Relaxed structures from a DFT study of interstitial C at the Si core of the basal 90° Shockley partial in SiC (P63mc)

They can include metastable forms and reference structures, such as a clean host or a free molecule. Learned potentials proposed many of the starting structures, and made any amorphous part.

The defect in the dipole's cell (C449Si448, charge +1, net moment 1 μB), relaxed in r2SCAN:
897
Lattice="19.5304 -20.1947 -1.4829 17.7455 20.1947 1.5496 0 0 12.3107" pbc="T T T"
C 7.013 -2.978 -0.084
Si 5.335 -2.252 -0.101
C 19.097 -17.971 -0.02
Si 20.899 -17.346 -0.026
C 20.98 -15.452 -0.004
C 15.68 -15.428 0.005
Si 17.458 -14.803 0.004
Si 22.775 -14.828 -0.001
C 17.496 -12.91 0.02
C 22.813 -12.922 0.022
Si 15.735 -12.276 0.023
Si 21.04 -12.287 0.022
Si 26.388 -12.317 0.043
C 10.428 -10.416 0.029
C 15.735 -10.398 0.037
C 21.051 -10.391 0.038
C 26.398 -10.398 0.046
Si 13.963 -9.778 0.038
Si 19.272 -9.76 0.041
Si 24.618 -9.751 0.043
C 8.649 -7.95 0.007
C 29.973 -7.829 0.047
Si 10.421 -7.354 0.039
C 31.812 -5.321 0.031
Si 6.936 -4.851 -0.032
Si 28.169 -4.595 0.022
C 33.727 -2.809 0.006
C 28.145 -2.627 -0.018
Si 31.955 -2.154 0
C 13.942 -7.9 0.053
C 19.251 -7.863 0.056
C 24.613 -7.833 0.054
Si 15.697 -7.258 0.059
Si 21.022 -7.231 0.057
Si 26.396 -7.186 0.054
C 10.413 -5.507 0.061
C 15.646 -5.374 0.08
C 20.969 -5.338 0.072
C 26.378 -5.265 0.059
Si 12.14 -4.818 0.082
Si 17.394 -4.727 0.08
Si 22.737 -4.695 0.073
C 12.085 -2.933 0.128
C 17.281 -2.834 0.099
C 22.62 -2.799 0.088
Si 15.483 -2.218 0.114
Si 20.789 -2.185 0.091
Si 26.202 -2.091 0.075
C 15.258 -0.333 0.14
C 20.564 -0.302 0.101
Si 18.762 0.324 0.105
Si 23.985 0.371 0.113
Si 10.322 -2.407 0.154
C 25.746 -0.239 0.151
Si 13.428 0.278 0.191
C 9.898 -0.574 0.45
C 8.311 -0.558 1.1
C 29.504 -0.241 1.208
C 4.438 -2.875 1.45
Si 7.892 -2.39 1.441
C 2.932 -0.318 1.42
Si 4.761 0.293 1.369
C 4.937 2.184 1.433
Si 6.778 2.767 1.439
Si 18.243 -17.333 1.522
C 23.655 -15.471 1.533
C 18.324 -15.442 1.539
Si 14.83 -14.775 1.547
Si 20.109 -14.812 1.538
Si 7.767 -7.347 1.539
C 7.78 -5.493 1.521
C 30.989 -2.765 1.544
Si 2.715 -2.213 1.456
Si 34.669 -2.189 1.538
Si 29.172 -2.109 1.489
C 34.871 -0.294 1.513
Si 36.681 0.332 1.516
Si 31.33 0.4 1.5
C 31.551 2.28 1.547
Si 33.344 2.88 1.542
C 6.819 4.676 1.493
C 12.206 9.775 1.548
Si 10.43 10.433 1.54
Si 15.776 10.405 1.549
C 15.801 12.308 1.531
C 21.1 12.285 1.534
Si 17.586 12.931 1.529
Si 22.872 12.889 1.536
Si 12.243 12.968 1.528
C 17.646 14.824 1.51
C 22.909 14.765 1.513
Si 14.098 15.483 1.509
Si 19.437 15.452 1.504
C 19.555 17.35 1.475
Si 17.813 17.995 1.48
C 14.854 -12.895 1.56
C 20.149 -12.913 1.558
C 25.487 -12.946 1.575
Si 13.09 -12.27 1.561
Si 18.382 -12.282 1.561
Si 23.712 -12.296 1.566
C 13.087 -10.406 1.573
C 18.388 -10.394 1.576
C 23.724 -10.39 1.579
Si 11.313 -9.803 1.57
Si 16.613 -9.764 1.579
Si 21.942 -9.755 1.58
Si 27.291 -9.752 1.588
C 11.302 -7.944 1.579
C 16.589 -7.875 1.595
C 21.928 -7.85 1.594
C 27.295 -7.821 1.591
Si 13.054 -7.296 1.593
Si 18.353 -7.242 1.598
Si 23.706 -7.211 1.595
Si 29.079 -7.179 1.584
C 13.02 -5.423 1.617
C 18.297 -5.354 1.615
C 23.667 -5.309 1.608
C 29.09 -5.24 1.571
Si 9.543 -4.916 1.601
Si 14.753 -4.751 1.623
Si 20.055 -4.713 1.616
Si 25.447 -4.65 1.607
Si 30.923 -4.671 1.567
C 19.938 -2.818 1.633
C 25.353 -2.746 1.627
Si 18.126 -2.2 1.639
Si 23.479 -2.155 1.63
Si 21.397 0.341 1.643
Si 26.52 0.488 1.648
C 10.51 2.085 1.646
C 15.937 2.202 1.64
C 21.238 2.232 1.622
C 26.418 2.358 1.612
Si 12.303 2.768 1.642
Si 17.697 2.838 1.626
Si 22.97 2.886 1.616
Si 28.161 2.96 1.565
C 12.236 4.671 1.599
C 17.613 4.726 1.601
C 22.915 4.767 1.597
C 28.178 4.828 1.569
Si 8.626 5.285 1.559
Si 14.019 5.33 1.597
Si 19.375 5.367 1.597
Si 24.655 5.441 1.588
Si 29.941 5.44 1.561
C 8.635 7.218 1.552
C 13.991 7.238 1.574
C 19.338 7.259 1.578
C 24.639 7.307 1.577
C 29.95 7.311 1.572
Si 12.203 7.861 1.566
Si 17.557 7.88 1.573
Si 22.865 7.9 1.576
Si 28.179 7.923 1.573
C 17.55 9.771 1.555
C 22.855 9.77 1.561
Si 21.087 10.4 1.554
Si 26.397 10.383 1.568
C 9.559 -3.086 1.665
C 14.654 -2.859 1.652
Si 12.869 -2.26 1.676
C 17.922 -0.315 1.652
C 23.186 -0.277 1.656
Si 16.106 0.309 1.671
C 12.579 -0.377 1.757
C 28.26 0.032 1.94
Si 10.706 0.186 1.889
Si 7.493 0.207 2.748
C 5.62 -0.359 2.879
Si 6.936 -4.85 3.045
C 7.013 -2.978 2.993
Si 5.335 -2.253 2.976
C 32.221 -0.268 3.017
Si 2.075 0.321 2.967
Si 34.035 0.347 3.044
C 7.685 2.105 2.968
C 2.239 2.213 2.989
Si 4.056 2.826 2.98
Si 5.929 5.331 3.034
C 14.976 14.84 3.049
C 20.29 14.808 3.047
Si 22.072 15.424 3.043
Si 16.78 15.464 3.045
C 16.894 17.363 3.023
C 19.102 -17.97 3.057
Si 20.903 -17.345 3.051
C 20.982 -15.451 3.073
C 15.688 -15.425 3.083
Si 17.464 -14.799 3.082
Si 22.776 -14.827 3.076
C 17.497 -12.908 3.098
C 22.813 -12.921 3.1
Si 15.735 -12.275 3.101
Si 21.041 -12.286 3.1
Si 26.388 -12.317 3.12
C 10.427 -10.412 3.106
C 15.735 -10.397 3.115
C 21.052 -10.39 3.116
C 26.399 -10.398 3.124
Si 13.962 -9.777 3.115
Si 19.272 -9.759 3.118
Si 24.619 -9.749 3.121
C 8.648 -7.948 3.084
C 13.941 -7.9 3.13
C 19.252 -7.862 3.134
C 24.617 -7.83 3.132
C 29.974 -7.83 3.124
Si 10.42 -7.354 3.117
Si 15.697 -7.258 3.137
Si 21.024 -7.23 3.135
Si 26.4 -7.182 3.132
C 10.413 -5.506 3.139
C 26.387 -5.256 3.14
C 31.816 -5.325 3.106
Si 28.186 -4.593 3.118
C 33.735 -2.814 3.082
C 28.189 -2.612 3.1
Si 31.967 -2.161 3.071
C 34.197 2.237 3.073
Si 9.544 2.691 3.137
Si 30.761 2.949 3.104
Si 25.549 2.987 3.139
C 9.527 4.625 3.115
C 14.934 4.709 3.141
C 20.273 4.74 3.139
C 25.539 4.841 3.123
C 30.806 4.816 3.104
Si 11.319 5.294 3.129
Si 16.707 5.353 3.136
Si 22.025 5.388 3.134
Si 27.296 5.468 3.103
C 11.31 7.218 3.107
C 16.67 7.252 3.115
C 21.994 7.271 3.118
C 27.294 7.326 3.109
Si 9.53 7.862 3.091
Si 14.884 7.871 3.11
Si 20.217 7.886 3.114
Si 25.517 7.918 3.114
C 9.536 9.786 3.079
C 14.882 9.77 3.091
C 20.207 9.769 3.096
C 25.511 9.776 3.107
Si 13.105 10.412 3.084
Si 18.437 10.404 3.09
Si 23.737 10.39 3.098
C 13.128 12.324 3.068
C 18.458 12.3 3.071
C 23.74 12.261 3.08
Si 14.921 12.941 3.066
Si 20.235 12.92 3.069
C 15.646 -5.375 3.157
C 20.972 -5.336 3.151
Si 12.14 -4.817 3.16
Si 17.393 -4.727 3.158
Si 22.741 -4.691 3.153
C 12.085 -2.933 3.205
C 17.279 -2.834 3.177
C 22.628 -2.794 3.174
Si 10.321 -2.407 3.232
Si 15.482 -2.219 3.192
Si 20.795 -2.185 3.174
Si 26.232 -2.07 3.159
C 15.256 -0.334 3.219
C 20.582 -0.301 3.192
C 25.8 -0.203 3.212
Si 18.769 0.324 3.19
Si 24.015 0.381 3.188
C 13.245 2.17 3.193
C 18.603 2.216 3.169
C 23.852 2.269 3.156
C 28.99 2.434 3.166
Si 15.018 2.818 3.175
Si 20.351 2.854 3.161
Si 13.427 0.278 3.269
C 9.898 -0.574 3.528
Si 28.649 0.672 3.56
C 8.31 -0.558 4.178
Si 4.76 0.293 4.446
C 4.438 -2.874 4.527
Si 7.891 -2.39 4.519
Si 2.715 -2.213 4.533
C 2.931 -0.318 4.496
C 4.937 2.184 4.51
Si 6.778 2.767 4.516
C 18.006 19.891 4.533
Si 18.254 -17.331 4.602
C 23.656 -15.471 4.611
C 18.329 -15.44 4.617
Si 14.833 -14.776 4.624
Si 20.112 -14.811 4.616
C 14.853 -12.896 4.638
C 20.15 -12.912 4.635
Si 13.09 -12.265 4.641
Si 18.383 -12.281 4.639
Si 23.712 -12.296 4.643
Si 11.312 -9.802 4.649
Si 7.766 -7.346 4.617
C 7.78 -5.492 4.599
Si 30.938 -4.68 4.646
C 31.023 -2.779 4.627
Si 34.676 -2.19 4.615
Si 29.243 -2.099 4.622
C 34.882 -0.294 4.588
C 29.765 -0.247 4.626
Si 36.689 0.333 4.591
Si 31.507 0.379 4.587
C 31.595 2.269 4.626
Si 33.373 2.886 4.62
C 6.819 4.676 4.571
Si 8.626 5.285 4.636
Si 29.944 5.466 4.64
C 8.635 7.218 4.63
Si 12.203 7.861 4.643
C 12.207 9.775 4.625
C 17.55 9.771 4.632
C 22.855 9.77 4.639
Si 10.43 10.432 4.617
Si 15.776 10.405 4.626
Si 21.087 10.4 4.632
Si 26.396 10.386 4.645
C 15.801 12.308 4.608
C 21.1 12.285 4.612
Si 17.585 12.931 4.606
Si 22.871 12.89 4.613
Si 12.244 12.965 4.604
C 17.646 14.824 4.586
C 22.909 14.766 4.59
Si 14.102 15.479 4.585
Si 19.437 15.452 4.581
C 19.555 17.349 4.552
Si 17.813 17.994 4.556
C 25.487 -12.946 4.652
C 13.087 -10.402 4.652
C 18.388 -10.393 4.654
C 23.725 -10.389 4.657
Si 16.613 -9.764 4.657
Si 21.943 -9.754 4.657
Si 27.291 -9.752 4.666
C 11.302 -7.942 4.656
C 16.589 -7.875 4.673
C 21.931 -7.848 4.671
C 27.298 -7.821 4.669
Si 13.054 -7.296 4.671
Si 18.353 -7.242 4.675
Si 23.71 -7.208 4.673
Si 29.084 -7.184 4.663
C 13.02 -5.423 4.695
C 18.297 -5.354 4.693
C 23.673 -5.304 4.686
C 29.103 -5.249 4.654
Si 9.543 -4.915 4.679
Si 14.753 -4.751 4.701
Si 20.055 -4.713 4.693
Si 25.454 -4.642 4.686
C 9.559 -3.086 4.742
C 14.653 -2.859 4.729
C 19.937 -2.82 4.709
C 25.374 -2.73 4.709
Si 18.126 -2.201 4.716
Si 23.501 -2.154 4.713
C 17.922 -0.316 4.729
Si 16.106 0.309 4.748
Si 21.43 0.344 4.731
Si 26.593 0.618 4.709
C 10.509 2.085 4.723
C 15.937 2.202 4.718
C 21.25 2.233 4.703
C 26.391 2.456 4.701
Si 12.303 2.768 4.719
Si 17.698 2.838 4.704
Si 22.981 2.886 4.696
Si 28.126 3.091 4.668
C 12.236 4.671 4.677
C 17.613 4.727 4.679
C 22.92 4.767 4.677
C 28.167 4.91 4.662
Si 14.019 5.33 4.674
Si 19.376 5.368 4.674
Si 24.659 5.441 4.669
C 13.991 7.238 4.652
C 19.338 7.259 4.655
C 24.642 7.308 4.656
C 29.953 7.327 4.651
Si 17.557 7.88 4.651
Si 22.866 7.9 4.654
Si 28.177 7.929 4.651
Si 12.868 -2.26 4.753
C 12.578 -0.377 4.835
C 23.256 -0.27 4.751
Si 10.705 0.186 4.966
Si 7.493 0.207 5.826
C 5.619 -0.359 5.957
Si 2.076 0.321 6.045
C 7.684 2.105 6.045
C 19.107 -17.97 6.138
Si 20.905 -17.344 6.131
Si 6.936 -4.85 6.123
C 7.012 -2.978 6.071
Si 5.334 -2.252 6.054
C 32.297 -0.273 6.127
Si 34.077 0.345 6.141
Si 29.05 0.565 6.075
C 2.241 2.213 6.068
Si 4.056 2.826 6.058
Si 5.93 5.332 6.111
C 13.128 12.324 6.146
C 18.458 12.3 6.148
Si 14.922 12.94 6.144
Si 20.234 12.92 6.146
C 14.979 14.837 6.126
C 20.29 14.808 6.125
Si 22.072 15.424 6.12
Si 16.783 15.463 6.122
C 16.899 17.361 6.1
C 20.983 -15.451 6.151
C 15.688 -15.424 6.158
Si 17.465 -14.799 6.158
Si 22.777 -14.827 6.154
C 17.498 -12.907 6.174
C 22.814 -12.921 6.177
Si 15.736 -12.274 6.179
Si 21.042 -12.286 6.178
Si 26.388 -12.317 6.198
C 10.428 -10.408 6.187
C 15.735 -10.397 6.192
C 21.052 -10.39 6.193
C 26.399 -10.398 6.202
Si 13.963 -9.776 6.194
Si 19.273 -9.759 6.196
Si 24.619 -9.749 6.199
C 8.648 -7.947 6.162
C 13.941 -7.899 6.208
C 19.252 -7.863 6.211
C 24.618 -7.83 6.209
C 29.976 -7.832 6.204
Si 10.42 -7.354 6.195
Si 15.697 -7.258 6.215
Si 21.024 -7.23 6.213
Si 26.402 -7.182 6.209
C 10.413 -5.506 6.217
C 15.646 -5.375 6.235
C 20.972 -5.337 6.227
C 26.392 -5.256 6.216
C 31.821 -5.326 6.188
Si 12.14 -4.818 6.238
Si 17.393 -4.727 6.235
Si 22.741 -4.691 6.228
Si 28.193 -4.598 6.191
C 22.629 -2.796 6.244
C 33.752 -2.821 6.164
C 28.202 -2.624 6.167
Si 20.797 -2.188 6.247
Si 31.994 -2.164 6.158
Si 26.283 -2.077 6.238
C 18.606 2.216 6.245
C 34.215 2.238 6.154
C 23.867 2.273 6.245
C 28.976 2.386 6.176
Si 9.544 2.691 6.214
Si 20.354 2.855 6.238
Si 30.779 2.95 6.163
Si 25.552 3.003 6.248
C 9.527 4.625 6.193
C 14.934 4.709 6.219
C 20.274 4.74 6.216
C 30.801 4.814 6.174
C 25.538 4.855 6.219
Si 11.319 5.294 6.206
Si 16.707 5.354 6.213
Si 22.026 5.388 6.213
Si 27.286 5.499 6.199
C 11.31 7.218 6.184
C 16.67 7.252 6.192
C 21.995 7.272 6.195
C 27.289 7.347 6.195
Si 9.53 7.862 6.169
Si 14.884 7.871 6.188
Si 20.217 7.887 6.191
Si 25.513 7.926 6.195
C 9.537 9.786 6.157
C 14.882 9.77 6.168
C 20.207 9.769 6.174
C 25.508 9.782 6.185
Si 13.106 10.411 6.162
Si 18.437 10.404 6.168
Si 23.735 10.393 6.176
C 23.738 12.264 6.157
C 12.085 -2.933 6.283
C 17.278 -2.835 6.254
Si 10.321 -2.406 6.31
Si 15.481 -2.219 6.269
C 15.255 -0.334 6.295
C 20.587 -0.303 6.26
C 26.038 -0.179 6.331
Si 13.427 0.278 6.346
Si 18.772 0.324 6.263
Si 24.106 0.4 6.284
C 13.244 2.17 6.27
Si 15.017 2.818 6.252
C 9.897 -0.574 6.605
C 8.31 -0.558 7.256
Si 4.76 0.293 7.525
C 4.438 -2.874 7.606
Si 7.891 -2.39 7.597
Si 2.715 -2.213 7.612
C 2.93 -0.317 7.576
C 29.668 -0.215 7.572
Si 31.474 0.385 7.645
C 4.937 2.184 7.589
Si 6.778 2.767 7.594
C 6.819 4.676 7.649
C 19.557 17.349 7.63
Si 17.816 17.994 7.634
C 18.009 19.891 7.613
Si 18.249 -17.331 7.679
C 23.656 -15.471 7.689
C 18.327 -15.441 7.694
Si 14.833 -14.773 7.701
Si 20.111 -14.811 7.694
C 14.855 -12.893 7.715
C 20.15 -12.913 7.713
C 25.487 -12.946 7.73
Si 13.091 -12.268 7.719
Si 18.383 -12.282 7.716
Si 23.712 -12.296 7.721
C 13.087 -10.404 7.73
C 18.388 -10.394 7.732
C 23.725 -10.389 7.734
Si 11.313 -9.802 7.728
Si 16.613 -9.764 7.735
Si 21.943 -9.754 7.735
Si 27.292 -9.752 7.744
C 11.302 -7.943 7.735
C 21.93 -7.849 7.749
C 27.298 -7.821 7.746
Si 7.767 -7.347 7.695
Si 13.054 -7.296 7.749
Si 29.084 -7.183 7.741
C 7.78 -5.492 7.677
C 29.101 -5.246 7.731
Si 30.935 -4.674 7.724
C 31.015 -2.768 7.702
Si 34.683 -2.191 7.699
Si 29.228 -2.084 7.684
C 34.904 -0.296 7.681
Si 36.699 0.332 7.677
C 31.589 2.274 7.69
Si 33.372 2.886 7.693
Si 28.148 3.044 7.737
C 28.172 4.882 7.719
Si 8.626 5.285 7.714
Si 29.944 5.46 7.72
C 8.635 7.218 7.707
C 13.991 7.238 7.729
C 19.338 7.26 7.732
C 24.638 7.313 7.737
C 29.951 7.324 7.727
Si 12.204 7.86 7.721
Si 17.557 7.88 7.728
Si 22.863 7.903 7.733
Si 28.177 7.934 7.733
C 12.207 9.774 7.703
C 17.55 9.771 7.71
C 22.854 9.772 7.717
Si 10.431 10.431 7.696
Si 15.776 10.405 7.704
Si 21.086 10.401 7.71
Si 26.395 10.387 7.724
C 15.801 12.308 7.686
C 21.099 12.286 7.69
Si 17.586 12.93 7.684
Si 22.871 12.891 7.691
Si 12.246 12.964 7.685
C 17.646 14.823 7.665
C 22.909 14.766 7.668
Si 14.109 15.476 7.665
Si 19.438 15.452 7.659
C 16.589 -7.875 7.75
Si 18.352 -7.243 7.753
Si 23.709 -7.209 7.75
C 13.02 -5.423 7.773
C 18.296 -5.355 7.77
C 23.672 -5.306 7.761
Si 9.543 -4.915 7.757
Si 14.753 -4.752 7.779
Si 20.054 -4.714 7.769
Si 25.453 -4.643 7.757
C 9.559 -3.086 7.82
C 14.653 -2.859 7.807
C 19.936 -2.821 7.783
C 25.372 -2.73 7.767
Si 12.868 -2.26 7.831
Si 18.125 -2.202 7.791
Si 23.501 -2.157 7.778
C 17.921 -0.317 7.801
C 23.268 -0.273 7.801
Si 16.105 0.309 7.823
Si 21.434 0.344 7.79
C 10.509 2.085 7.801
C 15.937 2.202 7.794
C 21.249 2.232 7.778
C 26.42 2.408 7.786
Si 12.303 2.768 7.797
Si 17.698 2.838 7.78
Si 22.979 2.885 7.781
C 12.236 4.671 7.754
C 17.613 4.727 7.756
C 22.917 4.766 7.756
Si 14.019 5.33 7.752
Si 19.375 5.368 7.751
Si 24.653 5.448 7.754
C 12.578 -0.377 7.912
Si 10.705 0.186 8.044
Si 26.657 0.572 8.001
Si 7.493 0.207 8.903
C 5.62 -0.359 9.035
Si 28.834 0.566 9.011
C 7.012 -2.978 9.149
Si 5.335 -2.252 9.132
Si 2.076 0.321 9.128
C 7.685 2.105 9.123
C 2.24 2.213 9.148
Si 4.056 2.826 9.137
C 19.097 -17.971 9.217
Si 20.9 -17.345 9.209
C 20.981 -15.452 9.229
C 15.685 -15.427 9.236
Si 17.461 -14.801 9.237
Si 22.775 -14.827 9.232
C 8.648 -7.949 9.24
Si 6.936 -4.85 9.201
C 33.743 -2.817 9.24
C 28.172 -2.61 9.231
Si 31.98 -2.162 9.234
C 32.263 -0.272 9.186
Si 34.056 0.347 9.211
C 34.207 2.238 9.229
C 29.009 2.407 9.233
Si 30.769 2.951 9.236
C 30.811 4.819 9.248
Si 5.93 5.331 9.189
Si 9.53 7.861 9.247
C 9.537 9.785 9.235
C 14.883 9.77 9.247
Si 13.106 10.411 9.241
Si 18.437 10.404 9.246
C 13.129 12.324 9.226
C 18.458 12.3 9.226
C 23.739 12.263 9.235
Si 14.923 12.939 9.223
Si 20.234 12.92 9.225
C 14.981 14.836 9.207
C 20.29 14.809 9.203
Si 22.071 15.424 9.199
Si 16.784 15.462 9.202
C 16.903 17.359 9.18
C 17.497 -12.909 9.252
C 22.813 -12.922 9.255
Si 15.735 -12.275 9.257
Si 21.041 -12.287 9.255
Si 26.388 -12.317 9.276
C 10.428 -10.415 9.264
C 15.735 -10.397 9.271
C 21.052 -10.391 9.271
C 26.398 -10.398 9.279
Si 13.963 -9.778 9.272
Si 19.272 -9.76 9.274
Si 24.619 -9.75 9.276
C 13.941 -7.9 9.286
C 19.251 -7.863 9.289
C 24.616 -7.831 9.287
C 29.975 -7.832 9.281
Si 10.421 -7.354 9.273
Si 15.697 -7.258 9.292
Si 21.023 -7.231 9.29
Si 26.399 -7.183 9.286
C 10.413 -5.506 9.295
C 15.646 -5.375 9.313
C 20.97 -5.338 9.304
C 26.384 -5.258 9.291
C 31.817 -5.323 9.266
Si 12.14 -4.817 9.315
Si 17.393 -4.727 9.313
Si 22.739 -4.693 9.303
Si 28.181 -4.59 9.263
C 17.279 -2.835 9.331
C 22.626 -2.797 9.313
Si 15.482 -2.219 9.346
Si 20.794 -2.187 9.319
Si 26.225 -2.081 9.323
C 20.582 -0.302 9.324
Si 18.769 0.324 9.333
C 13.244 2.17 9.348
C 18.602 2.216 9.32
C 23.858 2.264 9.322
Si 9.544 2.691 9.292
Si 15.017 2.818 9.329
Si 20.35 2.854 9.314
Si 25.553 2.986 9.32
C 9.527 4.625 9.271
C 14.934 4.709 9.296
C 20.272 4.74 9.293
C 25.538 4.843 9.291
Si 11.319 5.294 9.284
Si 16.707 5.353 9.291
Si 22.023 5.388 9.291
Si 27.292 5.477 9.268
C 11.31 7.218 9.262
C 16.67 7.252 9.27
C 21.993 7.272 9.273
C 27.292 7.333 9.269
Si 14.884 7.871 9.265
Si 20.216 7.887 9.269
Si 25.516 7.922 9.273
C 20.206 9.77 9.252
C 25.51 9.779 9.264
Si 23.736 10.391 9.254
C 12.085 -2.933 9.361
Si 10.321 -2.407 9.387
C 15.256 -0.334 9.372
C 25.832 -0.224 9.45
Si 13.427 0.278 9.423
Si 24.04 0.374 9.374
C 9.898 -0.573 9.683
C 8.31 -0.558 10.333
C 29.635 -0.212 10.513
Si 4.761 0.293 10.603
C 4.439 -2.875 10.684
Si 7.891 -2.39 10.675
Si 2.716 -2.213 10.69
Si 29.208 -2.066 10.733
C 2.933 -0.318 10.655
Si 31.412 0.383 10.694
C 4.938 2.184 10.667
Si 6.778 2.767 10.672
C 6.819 4.676 10.727
C 17.646 14.824 10.744
C 22.909 14.765 10.746
Si 14.106 15.478 10.743
Si 19.438 15.452 10.738
C 19.557 17.349 10.709
Si 17.815 17.994 10.715
C 18.008 19.891 10.7
Si 18.237 -17.334 10.758
C 23.655 -15.472 10.767
C 18.322 -15.443 10.773
Si 14.828 -14.779 10.778
Si 20.108 -14.813 10.772
C 14.853 -12.898 10.793
C 20.149 -12.914 10.791
C 25.487 -12.946 10.808
Si 13.089 -12.273 10.797
Si 18.382 -12.283 10.794
Si 23.711 -12.297 10.799
C 13.087 -10.408 10.808
C 18.388 -10.395 10.809
C 23.724 -10.39 10.812
Si 11.313 -9.805 10.804
Si 16.613 -9.764 10.812
Si 21.941 -9.756 10.813
Si 27.291 -9.752 10.821
C 11.303 -7.944 10.812
C 16.589 -7.875 10.828
C 21.927 -7.851 10.826
C 27.295 -7.822 10.823
Si 7.767 -7.348 10.772
Si 13.054 -7.296 10.826
Si 18.352 -7.242 10.831
Si 23.705 -7.213 10.828
Si 29.08 -7.181 10.817
C 7.78 -5.493 10.755
C 18.297 -5.354 10.848
C 23.663 -5.313 10.838
C 29.093 -5.245 10.804
Si 9.543 -4.916 10.835
Si 20.055 -4.713 10.847
Si 25.441 -4.655 10.836
Si 30.925 -4.67 10.801
C 25.342 -2.756 10.849
C 30.998 -2.766 10.776
Si 34.67 -2.189 10.777
C 34.868 -0.292 10.763
Si 36.681 0.333 10.758
C 31.582 2.27 10.762
C 26.418 2.395 10.85
Si 33.358 2.882 10.77
Si 28.155 3.028 10.787
C 12.236 4.671 10.832
C 17.612 4.726 10.833
C 22.915 4.766 10.832
C 28.174 4.87 10.795
Si 8.626 5.285 10.792
Si 14.019 5.33 10.83
Si 19.374 5.367 10.829
Si 24.656 5.439 10.828
Si 29.945 5.453 10.793
C 8.635 7.218 10.785
C 13.991 7.238 10.807
C 19.337 7.259 10.81
C 24.64 7.306 10.814
C 29.952 7.319 10.804
Si 12.204 7.86 10.799
Si 17.556 7.88 10.806
Si 22.865 7.9 10.81
Si 28.178 7.923 10.81
C 12.207 9.774 10.781
C 17.55 9.771 10.788
C 22.855 9.77 10.795
Si 10.431 10.432 10.773
Si 15.776 10.405 10.783
Si 21.087 10.4 10.788
Si 26.397 10.385 10.802
C 15.801 12.308 10.765
C 21.1 12.285 10.768
Si 17.586 12.93 10.763
Si 22.872 12.89 10.769
Si 12.245 12.966 10.762
C 13.02 -5.424 10.85
Si 14.753 -4.751 10.856
C 9.559 -3.086 10.898
C 14.654 -2.859 10.885
C 19.938 -2.819 10.86
Si 12.869 -2.26 10.909
Si 18.126 -2.201 10.869
Si 23.476 -2.159 10.858
C 17.922 -0.315 10.877
C 23.186 -0.281 10.882
Si 16.106 0.309 10.9
Si 21.398 0.34 10.87
C 10.51 2.085 10.879
C 15.936 2.202 10.871
C 21.239 2.232 10.855
Si 12.303 2.768 10.875
Si 17.696 2.838 10.858
Si 22.972 2.885 10.854
C 12.579 -0.377 10.99
Si 26.589 0.543 11.026
Si 10.706 0.186 11.122
Si 7.494 0.207 11.981
Si 28.812 0.53 11.952
C 5.621 -0.359 12.113
Si 2.074 0.321 12.202
C 7.685 2.105 12.201
C 2.239 2.213 12.224
Si 4.055 2.826 12.214
C 32.179 -0.26 12.279
Si 34.007 0.348 12.296
C 34.188 2.237 12.311
C 28.997 2.363 12.298
Si 30.753 2.936 12.306
C 9.527 4.625 12.349
C 30.804 4.808 12.326
Si 5.929 5.331 12.267
Si 27.299 5.457 12.348
C 11.31 7.218 12.34
C 16.67 7.251 12.348
C 27.294 7.319 12.348
Si 9.53 7.862 12.324
Si 14.884 7.871 12.343
Si 20.216 7.886 12.346
Si 25.519 7.916 12.349
C 9.536 9.786 12.312
C 14.882 9.77 12.324
C 20.206 9.769 12.329
C 25.512 9.775 12.341
Si 13.105 10.412 12.318
Si 18.437 10.404 12.324
Si 23.737 10.389 12.331
C 13.128 12.325 12.303
C 18.458 12.3 12.304
C 23.74 12.261 12.313
Si 14.922 12.941 12.301
Si 20.235 12.92 12.302
C 14.977 14.839 12.286
C 20.29 14.808 12.281
Si 22.072 15.424 12.276
Si 16.781 15.464 12.28
C 16.895 17.363 12.259
C 13.245 2.17 12.426
C 18.599 2.216 12.399
C 23.852 2.265 12.393
Si 9.545 2.691 12.37
Si 15.018 2.817 12.407
Si 20.346 2.855 12.391
Si 25.557 2.973 12.387
C 14.934 4.709 12.374
C 20.271 4.74 12.371
C 25.54 4.832 12.367
Si 11.319 5.294 12.362
Si 16.707 5.353 12.369
Si 22.022 5.388 12.367
C 21.993 7.272 12.35
C 18.006 19.891 13.772
